Computed values

| compound | system | functional | intrinsic atomic orbital charge summed over the explicit outer waters [e] |
|---|---|---|---|
| [Mn(HPO4)(H2O)5] in water | octahedral, sextet, ligand bound by 1 phosphoryl O, protonated at phosphoryl O; ligand, in any protonation state: phosphate | ωB97M-V/SMD//B3LYP-D4 with 12 explicit outer waters | 0.15 |
| aqueous [NiCl2(OH)(H2O)3]⁻ ion | six-coordinate octahedral, total spin 1 | ωB97M-V/SMD//B3LYP-D4 with 12 explicit outer waters | -0.21 |